DFT results

TaNbN$_{2}$ (P4/mmm) by DFT-PBEsol -> formation energy -1.15 eV atom⁻¹
TlGaSeTe (P$\bar{6}$m2) by DFT (LDA) (remark: doubtful: it includes the strain energy of another functional's geometry) -> formation energy -0.22 eV atom⁻¹
KScF$_{4}$ (I$\bar{4}$m2) by DFT (LDA) -> formation energy -3.66 eV atom⁻¹
GeSnO4 (P63mc) by MACE-MPA-0 (machine-learned potential) -> formation energy -1.51 eV atom⁻¹
Ta$_{2}$H (C2/m) by PET-OMAD-S (machine-learned potential) -> formation energy -0.15 eV atom⁻¹ [measured: Ta2H (phase not stated): formation enthalpy = -32.6 kJ/mol (single crystal, 298 K)]
SiGeO4 (Pnc2) by DFT-r2SCAN -> formation energy -2.32 eV atom⁻¹
AuCu (P6$_{3}$/mmc) by DFT-PBEsol -> formation energy 0.26 eV atom⁻¹ [measured: AuCu (phase not stated): formation enthalpy = -4.46 kcal/mol (298.15 K)]
Hf$_{3}$Nb$_{3}$Si$_{2}$ (R32) by DFT-r2SCAN (remark: doubtful: it includes the strain energy of another functional's geometry) -> formation energy -0.30 eV atom⁻¹
HfTiSi3Ge (Cm) by revTPSS (remark: doubtful: it includes the strain energy of another functional's geometry) -> formation energy -0.65 eV atom⁻¹
Sr$_{2}$STe (R$\bar{3}$m) by PET-OMat-S (machine-learned potential) -> formation energy -1.91 eV atom⁻¹
SnSi3O8 (Cmmm) by DFT-r2SCAN (remark: doubtful: it includes the strain energy of another functional's geometry) -> formation energy -2.55 eV atom⁻¹
Ta$_{5}$Ni$_{4}$Si$_{4}$ (I4/m) by DFT-PBE -> formation energy -0.63 eV atom⁻¹
Gd$_{2}$TiO$_{2}$S$_{3}$ (Pbam) by PBE+U -> formation energy -2.70 eV atom⁻¹
Ba$_{2}$TiSnO$_{6}$ (P4/mmm) by DFT (LDA) -> formation energy -3.04 eV atom⁻¹
In$_{4}$PAs$_{3}$ (P3m1) by TPSS (remark: doubtful: it includes the strain energy of another functional's geometry) -> formation energy -0.19 eV atom⁻¹
Hf2MoVO8 (Cmm2) by DFT-PBE (remark: doubtful: it includes the strain energy of another functional's geometry) -> formation energy -2.80 eV atom⁻¹